Simulation summary

Cd5 Se6 Zn1 (P3m1) | r²SCAN | calculated lowest direct bandgap 1.063 eV
Cd1 Hg2 Te5 Zn2 (R3m) | r²SCAN | cell volume per atom 32.6 Å³ per atom
Cs1 Cu1 S1 (Cmcm) | DD-PBE0 | calculated lowest direct bandgap 3.675 eV
BaTiN2 (P4/nmm) | GGA-PBEsol (remark: doubtful) | electron effective mass 0.22 mₑ
Co2 Ge1 Ni1 Si2 (P4mm) | r²SCAN | density 7.494 g cm⁻³ | average nearest-neighbor distance 2.399 angstrom | lattice parameter a 2.769 angstrom | length of lattice vector c 8.825 angstrom | mean bond length between the Ni site and its 14 nearest neighbours 2.656 angstrom
barium tritelluride (Cmcm) | GGA-PBEsol | G_Hill 6.03 GPa | Hill Young's modulus EH 16.27 GPa | Poisson's ratio (Hill) 0.348 | longitudinal wave speed cL in a polycrystal 2.142 km/s | S-wave velocity of the polycrystalline material 1.035 km/s | ΘD (elastic) 102.7 K
Ag2 Li1 Na1 S4 Sr2 (Cm) | GGA-PBEsol | ΔHf -1.27 eV/atom
BaCuAlSi2 (I-4m2), +1.6% uniaxial strain along [001] | GGA-PBEsol | average DOS within approximately ±0.2 eV of the Fermi level 0.267 states/eV per atom | energy relative to the unstrained structure 1.607 meV/atom | uniaxial stress (tension positive) 1.514 GPa
Cd1 Li2 Se3 Si1 Te1 (Cm) | HSE | cell volume per atom 25.4 Å³ per atom
Ag3Sc2InSe6 (C2/m) | HSE | cell volume per atom 27.2 Å³ per atom
tetragonal lanthanum orthovanadate | GGA-PBEsol | minimum optical phonon frequency ω_min at the Γ point (imaginary modes negative) 82.39 1/cm | average lattice thermal conductivity at 300 K 7.658 W/(m K) | lattice thermal conductivity perpendicular to the c axis at 300 K 6.742 W/(m K) | lattice thermal conductivity parallel to c (300 K) 9.492 W/(m K) | orientation-averaged phonon thermal conductivity at 300 K for isotopically pure material 7.665 W/(m K)
As3 Ge1 Mg2 P1 Pb1 (P1) | PET-OMAD-S (machine-learned potential) | G_Hill 20.04 GPa | Hill Young's modulus EH 53.11 GPa | Poisson's ratio (Hill) 0.325 | longitudinal wave speed cL in a polycrystal 4.075 km/s | S-wave velocity of the polycrystalline material 2.074 km/s | ΘD (elastic) 233.5 K
Al1 Ga1 In2 Se6 (P1), pressurized to 8 GPa | r²SCAN | calculated energy gap 1.56 eV
Nb1 Pd1 W1 Zr1 (Immm), -1% uniaxial deformation along [010] | r²SCAN | cell volume per atom 17.3 Å³ per atom
Ga5 In1 Sb6 (R3) | GGA-PBEsol | C44 22.64 GPa | Poisson's ratio (Hill) 0.262 | hardness (Vickers, empirical estimate) 4.186 GPa | longitudinal wave speed cL in a polycrystal 3.917 km/s | S-wave velocity of the polycrystalline material 2.223 km/s | ΘD (elastic) 238.3 K
Hf2 Sb3 Sn1 (P4̄m2), (100) biaxial strain, ε = +2.25% | PET-OMAD-S (machine-learned potential) (remark: without LO-TO splitting) | highest optical phonon frequency at Γ 195 1/cm